compound  symmetry  case  theory  remark  result
alpha-quartz SiO2  P3221, trigonal  P_Si-V_Si associate, charge -3, C1 symmetry, local vibrational mode: the 2nd highest of 2 found about its light atoms, mainly a stretch of O-P, in a phonon gap  RPBE at r2SCAN's lattice  its lab check passed, but had no case like this; further local modes may be missing  harmonic wavenumber 916 cm-1
clean Si(001)-(2×1) surface  -  band of the Si-H stretch of SiH3 bonded to Si (the lower in wavenumber of 2 such; one mode per cell) at the reacting site after the step Si2H6(g) → Si2H5* + H* (at the two atoms of one dimer (bare Si and bare C)), supercell cross-section 2.4 nm²  r2SCAN+rVV10  the product may have lower forms  harmonic wavenumber 2077 cm-1; anharmonic wavenumber (Morse estimate) 1986 cm-1; harmonic wavenumber with D in place of H 1491 cm-1